[HSE06 on r2SCAN geometries] amorphous In-Zn oxide (In:Zn = 2:1), O atom (bonded to 2 In and 2 Zn; 3.68 Å from the defect) at an O vacancy (charge +2; the missing O was bonded to 3 In and 1 Zn; nearest metals Zn at 2.0 Å, In at 2.4 Å, In at 2.5 Å, In at 2.6 Å and In at 3.3 Å) (remark: such values missed their lab check; a learned potential made the glass): oxygen-17 quadrupolar coupling C_Q = -1.25 MHz
[ωB97M-V/SMD//B3LYP-D4 with 12 explicit outer waters] aqueous [Ba(C2H4O7P2)(H2O)4]²⁻, capped trigonal prismatic, singlet, ligand bound by 3 phosphoryl O, protonated at alcohol O; ligand, in any protonation state: 1-hydroxyethane-1,1-diphosphonate: total intrinsic atomic orbital (IAO) charge on the outer waters = -0.58 e
[rev-vdW-DF2] adsorbate-free θ-phase TaN(0001) with Ta as the top layer, ordered monolayer of the phosphonic acid C8H19O3P (R-PO(OH)2 → RPO3H* + ½ H2, R = octyl), surface density 3.84 molecules per nm², 2 in each cell (remark: not checked against measurements; the uncoated surface has a lower, rebuilt form; a head's P has sunk onto the metal, so it's no plain phosphonate; a packing that reacted further is lower, so the layer may not last; a proton has passed between the heads, so the equation gives their average form): monolayer formation energy per molecule from the uncoated substrate and the vapor (negative values favorable) = -3.92 eV, reaction energy per unit area relative to the uncoated surface and gas-phase molecules (negative = favorable) = -15.1 eV/nm²
[rev-vdW-DF2] the reaction IrF3* → IrF2* + F* on Ir(100) (remark: further bonds break past the saddle): dTS(Ir-F), breaking bond = 2.45 angstrom, imaginary frequency of the transition state (magnitude, rigid slab) = 180 1/cm, net atomic Bader charges summed over the adsorbate in the transition state = -0.85 e, zero-point energy contribution to the forward activation barrier = -0.04 eV
[r2SCAN on r2SCAN+rVV10 geometries] bare Al(111) slab, C atom (in C6H5CoO; bonded to O and Co) of the adsorbed product of the step CoCp(CO)2 → Co(C5H5)(CO)* + CO*, surface coverage 0.91 nm⁻² (remark: the product may have lower forms): net Bader charge of the carbon atom in the ground state = 0.75 e, C Bader charge (core-hole state, incl. hole charge) = 0.04 e, number of electrons gained by the adsorbate on core-hole formation from Bader analysis, which overestimates the charge transfer = 0.86
[PBEsol] perovskite CaTiO₃ with 2 Ca replaced by Sr and 2 Ti by Hf in a supercell of 8 formula units, single SQS cell, no applied stress, Cc space group (remark: not checked against measurements): min. optical phonon freq. at Γ (40 atoms/cell, no NAC) = 53 1/cm, maximum zone-center optical frequency ω_max for the 40-atom cell excluding LO-TO splitting = 823 1/cm
[HSE06 on r2SCAN geometries] a-InGaZnO (In:Ga:Zn = 10:1:1), In atom (bonded to 5 O; 2.64 Å from the defect) at interstitial H (charge +1; as a hydroxyl; nearest metals In at 2.6 Å, Ga at 2.7 Å, In at 2.7 Å, In at 3.3 Å and In at 3.4 Å) (remark: such values missed their lab check, which had only other elements; a learned potential made the glass; includes a lasting rearrangement of the glass; the sign means little, as η is near 1): ¹¹⁵In quadrupolar coupling constant C_Q = 214 MHz
[LAK on r2SCAN geometries] a-InGaZnO (In:Ga:Zn = 1:3:2), Zn atom (bonded to 5 O at 1.97 to 2.20 Å), quenched sample no. 6, free of defects (remark: such values missed their lab check; a learned potential made the glass): zinc-67 quadrupolar coupling C_Q = 16.0 MHz
[r2SCAN+rVV10//rev-vdW-DF2] reaction Ti(N(CH3)2)2Cl2* → Ti(CH3NCH2)(N(CH3)2)Cl2* + H* on Al-terminated γ-TiAl(110) precovered with 17.5 Al per nm², cell cross-section 1.37 nm^2 (remark: the same calculation in rev-vdW-DF2 missed its lab check on clean surfaces' barriers; the energy of spin polarization is rev-vdW-DF2's; the barrier may be too high, as the path starts above the reactants' lowest state; the barrier may be too low, as DFT didn't follow the whole path; the slab's lower magnetic state isn't used): forward barrier Ea,fwd, referenced to the adsorbed reactant = 0.86 eV
[HSE06 on r2SCAN geometries] non-crystalline In-Zn oxide of metal composition In:Zn = 1:2, O atom (bonded to 1 In and 3 Zn; 3.77 Å from the defect) at an O vacancy (charge 0; the missing O was bonded to 2 In and 2 Zn; nearest metals In at 1.8 Å, Zn at 1.8 Å, Zn at 2.5 Å, In at 2.7 Å and Zn at 3.1 Å) (remark: such values missed their lab check; a learned potential made the glass): oxygen-17 quadrupolar coupling C_Q = -0.99 MHz
[r2SCAN+rVV10] Pca2_1 Hf₀.₅Zr₀.₅O₂:(Al,Gd) with 3.12% Al and 3.12% Gd on the cation sublattice and 1.56% charge-compensating V_O on the O sublattice, σ = 0, Hf₁₅Zr₁₅AlGdO₆₃ SQS (one configuration), monodomain, direction 1 = longest axis, direction 3 = +P defined from the fluorite structure (remark: not checked against measurements): e33 piezoelectric coefficient = -1.52 C m⁻², e31 piezoelectric coefficient = -1.61 C m⁻², e32 piezoelectric coefficient = -1.58 C m⁻², e15 piezoelectric coefficient = -0.18 C m⁻², e24 piezoelectric coefficient = 0.77 C m⁻²
[r2SCAN+rVV10] boron and lanthanum co-doped AlN, hexagonal BN-like polymorph with planarity enforced, 4.17% and 4.17% of cation sites respectively, 0 GPa, Al₄₄B₂La₂N₄₈ quasirandom supercell, single configuration (remark: not checked against measurements): energy relative to the wurtzite phase = 300.6 meV per formula unit
[HSE06] zircon (ZrSiO₄), point defect Ca_Si (remark: this charge state isn't settled): dNN(Ca–O) at q = +4 = 2.20 angstrom, displacement of Ca from the lattice site in charge state +4 = 1.68 angstrom, dNN(Ca–O) at q = +3 = 2.09 angstrom, displacement of Ca from the lattice site in charge state +3 = 1.43 angstrom, dNN(Ca–O) at q = +1 = 2.04 angstrom, displacement of Ca from the lattice site in charge state +1 = 1.35 angstrom
[r2SCAN+rVV10] β-PbF₂ (111) surface, top Pb atom (originally bonded to 7 F) carrying 1 H (the surface has 1 F fewer), 1.35 nm^2 surface supercell: Pb Bader charge = 1.31 e, Pb atom outward displacement = 0.22 angstrom, shortest Pb-surface bond distance, d_min = 2.26 angstrom, number of surface bonds retained by the Pb atom = 3
[PBEsol] bare molybdenum (110) substrate, band of the antisymmetric stretch of H bonded to Mo and Si (mixed with the symmetric stretch of H bonded to Mo and Si; 2 modes per cell) at the reacting site after the step SiH3(NiPr2) → SiH3* + NiPr2*, supercell cross-section 1.1 nm² (remark: such values missed their lab check in r2SCAN+rVV10; the product may have lower forms): intensity-weighted ⟨ν̃_harm⟩ = 918 1/cm
[r2SCAN] non-crystalline In-Ga oxide of metal composition In:Ga = 1:5, Ga atom (with a share of the trapped electrons; neighbours O at 1.89, 1.92 and 2.09 Å; nearest metal In at 2.66 Å; 2.71 Å from the defect) at interstitial H (charge -1; as a hydroxyl; nearest metals Ga at 2.5 Å, In at 2.7 Å, Ga at 2.7 Å, Ga at 2.9 Å and Ga at 2.9 Å) (remark: a learned potential made the glass; metals trap two of the electrons, and in HSE06 such forms are almost never as stable as charge +1): increase in s-electron count within the atomic sphere relative to the same atom without the defect = 0.10
[PBEsol on HSE06 geometries] wurtzite gallium(III) nitride in P6₃mc, No. 186, Mn_Ga-V_N associate, charge -1, spin 2, about C1 symmetry, nucleus: Ga with 4 N at 1.92 to 1.96 Å, 5.36 Å from the atom with the most spin (remark: may be spin-contaminated; the isotropic part lacks core polarization): isotropic hyperfine parameter a(⁶⁹Ga) = -12.7 MHz, anisotropic part (A∥ − a_iso)/2 of the ⁶⁹Ga hyperfine interaction = -0.24 MHz
[PBEsol on HSE06 geometries] diamond cubic silicon, Se_Si-Zn_Si associate, charge +1, spin 1/2, about Cs symmetry, nucleus: Si with 4 Si at 2.36 to 2.37 Å, 3.82 Å from the atom with the most spin, mean of 2 alike (remark: probably depends on the cell's size): Voronoi spin population of the atom = 0.023 electrons
[HSE06] ordered Hf₀.₅Zr₀.₅O₂ in Pc, No. 7, Al_Hf-N_O associate, polar orthorhombic phase, Hf and Zr in alternate (001) planes, charge -1, spin 1/2, on the O site with 2 Hf and 1 Zr at a mean 2.11 Å, about C1 symmetry, nucleus: O with 1 Al at 1.99 Å, 1 Hf at 2.01 Å and 1 Zr at 2.14 Å, 2.64 Å from the atom with the most spin (remark: this charge is never the stable one): oxygen-17 hyperfine interaction tensor eigenvalue closest to zero = -3.66 MHz, oxygen-17 hyperfine interaction tensor eigenvalue with the middle absolute value = -3.82 MHz, ¹⁷O HFC principal value Aii (greatest in magnitude) = -16.4 MHz, core contribution to the ¹⁷O Fermi contact term = 3.18 MHz
[r2SCAN] a-InGaZnO (In:Ga:Zn = 3:2:1), O atom (bonded to 3 In and 1 Ga; to 2 In and 1 Ga without the defect; 2.60 Å from the defect) at an O vacancy holding one H (charge -1; as H on metal; the missing O was bonded to 2 In and 1 Ga; nearest metals Ga at 1.7 Å, In at 1.8 Å, In at 2.2 Å, Ga at 3.1 Å and Ga at 3.4 Å) (remark: not checked against measurements; a learned potential made the glass; it may ionize in a larger cell; metals trap two of the electrons, and in HSE06 such forms are almost never as stable as charge +1; without the cell's charged background, about 0.2 eV higher per unit of positive charge; with the core hole its sign may differ): initial-state O 1s core-level binding energy shift relative to the O average in the defect-free film = -0.27 eV, ΔEB(O 1s, initial state) with respect to the same site in the defect-free cell = -0.12 eV
[PBEsol on r2SCAN geometries] niobium mononitride in P-6m2, No. 187, vacancy-mediated migration of iron, Nb-substitutional, in a pair with V_Nb, rich limits at Δμi = 0 or zero vacancy formation energy, whichever is reached first, without other compounds (remark: the same calculation in r2SCAN missed its lab check; diffusion in real samples may be far faster): Ea for diffusion, equilibrium cv, Nb-rich = 6.10 eV, Ea for diffusion, equilibrium cv, N-rich = 3.44 eV
[r2SCAN + T-matrix and Boltzmann transport] indium gallium zinc oxide in R3m, No. 160, point defect Alᵢ, modeled as ordered, q = +3 defects at 1E20/cm³, no phonon scattering by electrons or holes (remark: this method missed its lab check on dopants that give free carriers; the defect's scattering is probably a little low; the real, disordered material conducts heat much less well): average defect scattering rate of 0.5 THz phonons from the force-constant difference alone = 0.12 ns⁻¹, average defect scattering rate of 1 THz phonons from the force-constant difference alone = 2.5 ns⁻¹, average defect scattering rate of 1.5 THz phonons from the force-constant difference alone = 70 ns⁻¹, average defect scattering rate of 2 THz phonons from the force-constant difference alone = 91 ns⁻¹, average defect scattering rate of 3 THz phonons from the force-constant difference alone = 120 ns⁻¹, average defect scattering rate of 4 THz phonons from the force-constant difference alone = 140 ns⁻¹
[r2SCAN with semicore states] a-InGaZnO (In:Ga:Zn = 5:1:6), In atom (bonded to 6 O at 2.08 to 2.35 Å), quenched sample no. 7, free of defects (remark: such values missed their lab check, which had only other elements; a learned potential made the glass): ¹¹⁵In quadrupolar coupling constant C_Q = -228 MHz
[r2SCAN on HSE06 geometries] 3C-SiC in F-43m, Cu on Si's site, 3C polytype, charge +1, spin 1, about C3v symmetry, nucleus: Si with 4 C at 1.88 to 1.89 Å, 3.06 Å from the atom with the most spin, mean of 3 alike: Voronoi spin population of the atom = 0.001 electrons
[HSE06] cubic gallium(III) phosphide, Si_Ga-V_Ga associate, charge 0, spin 1, about Cs symmetry, nucleus: P with 4 Ga at 2.36 to 2.39 Å, 3.85 Å from the atom with the most spin, mean of 2 alike (remark: the isotropic part lacks core polarization): isotropic component of the phosphorus-31 hyperfine tensor = 20.5 MHz, ³¹P dipolar HFC A_dip (A∥ = A_iso + 2A_dip) = 7.92 MHz
[harmonic transition-state theory on RPBE//rev-vdW-DF2] reaction Ni(tmeda)Cl2* → Ni(CH3N(CH3)CH2CHN(CH3)CH3)Cl2* + H* on Al/Ni-terminated NiAl(110) precovered with 3.0 CH3CH(CH2)CH3 per nm², 1.64 nm² cell, tmeda: tetramethylethylenediamine (remark: the layer rearranges into a higher form than its reference, and a lower one may exist; may be too fast, as any rise to the separated fragments isn't counted; may be bound too weakly, as this method favours another spin): log₁₀ of the reaction probability per gas-surface collision at 300 °C, without blocking by the layer = -42.6
[r2SCAN+rVV10 with PBEsol's Born charges and ε∞] Ruddlesden-Popper Ba5Ti4O13, stress-free, space group Fmm2, the ideal Ruddlesden-Popper cell's axes a ≤ b, single domain at 0 K and fixed strain (remark: this method missed its lab check; the cell is polar, so this may be a frozen ferroelectric's response): b-axis relative permittivity between −1 and +1 MV/cm = 51.4, polarization change ΔP along b under a field of 1 MV/cm applied in the stiffer sense = 3.42 μC/cm2, stored energy density U under an electric field of 1 MV/cm in the less polarizable sense along b = 1.64 J/cm³, change in polarization on applying 1 MV/cm along the softer of the ±b directions = 5.50 μC/cm2, energy storage density at 1 MV/cm along b, in the softer direction = 3.15 J/cm³
[HSE06 on r2SCAN geometries] amorphous In-Ga-Zn oxide (In:Ga:Zn = 1:2:1), In atom (neighbours O at 2.10, 2.12, 2.14, 2.22, 2.24 and 2.32 Å; nearest metal In at 3.07 Å; 2.73 Å from the defect) at interstitial H (charge +1; as a hydroxyl; nearest metals Zn at 2.4 Å, Ga at 2.4 Å, In at 2.6 Å, In at 2.6 Å and In at 2.7 Å) (remark: such values missed their lab check, which had only other elements; a learned potential made the glass; the sign means little, as η is near 1): ¹¹⁵In quadrupolar coupling constant C_Q = 211 MHz, quadrupolar asymmetry parameter ηQ = 0.97
[r2SCAN-D4/SMD//B3LYP-D4] oxidative attack of aqueous H₂O₂, together with NH₃, on the Ge–Si bond of the SiGe model cluster Ge(OH)₃-SiH₃, 3 additional explicit water molecules, 1 M preassociated etchant, stepwise oxidation (remark: this method missed its lab check; ωB97M-V's barriers for Ge and SiGe are far above those from measured etch rates): effective activation Gibbs energy at 25 °C (maximum rise above the lowest preceding minimum, reactants included) = 32.5 kJ mol⁻¹, log10 of the per-bond transition state theory rate in s⁻¹ at 25 °C with 1 M preformed etchant complex = 7.1
[HSE06-D3(BJ)//r2SCAN+rVV10 with a CCSD(T) cluster correction] low-cristobalite SiO₂(101) carrying 4.9 single silanol (≡Si–OH) sites per nm², etch step (*O)SiF2(CH3) + HF(g) → *OH + SiF3(CH3)(g) (HF breaking the last Si-O back bond), supercell cross-section 1.63 nm² (remark: r2SCAN+rVV10 missed its lab check on barriers): activation energy Ea with respect to the adsorbed reactant state = 1.40 eV, transition-state energy relative to the separated reactants = 0.86 eV, reverse activation barrier with respect to the adsorbed final state = 1.18 eV
[rev-vdW-DF2] CH₃* on CsCl-structured RuSi(110), Ru/Si-terminated, precovered with 12.3 F nm⁻², cell cross-section 0.97 nm^2 (remark: the surface itself rearranges; the layer rearranges into a lower form than its reference; an adsorbed state may be short-lived; the layer has a lower arrangement that the search missed; may include a further rebuilding of the surface): adsorbate net charge from Bader charge analysis = -0.04 e, adsorption-induced work function shift Δφ = -0.27 eV, maximum harmonic vibrational wavenumber of the adsorbate = 3115 1/cm
[G0W0@ωB97X-D3(BJ)//ωB97X-D3(BJ)] gaseous SiMe2(NC4H8), name: dimethyl(pyrrolidino)silicon (remark: not checked against measurements): binding energy of occupied level 1, counted from the highest, with levels of like energy grouped = 6.7 eV, binding energy of occupied level 2, counted from the highest, with levels of like energy grouped = 8.7 eV, binding energy of occupied level 3, counted from the highest, with levels of like energy grouped = 9.4 eV, binding energy of occupied level 4, counted from the highest, with levels of like energy grouped = 10.8 eV, binding energy of occupied level 5, counted from the highest, with levels of like energy grouped = 11.0 eV, binding energy of occupied level 6, counted from the highest, with levels of like energy grouped = 11.7 eV